DFT results

At the AMSET without the carriers' screening of phonons (r²SCAN's bands fitted to HSE06's, with spin-orbit coupling) level, Cd₅OS₄ in I4̄, #82 (temperature: 600, bands: hse06, carriers: electrons, doping: 19) shows an electron mobility at 600 K (AMSET) of 90 cm²/(V s), an electron drift mobility along the second-best axis at T = 600 K from AMSET of 90 cm²/(V s), a polar optical phonon (POP) fraction of intrinsic electron scattering at 600 K of 93 %, an electron POP scattering rate at 600 K (undoped crystal) of 98.8 per ps, an AMSET carrier mobility at an n-type doping level of 10¹⁹ cm⁻³ and T = 600 K of 69 cm²/(V s) and an electron conductivity σ_n at 600 K (10¹⁹ electrons/cm³, AMSET) of 110 S/cm.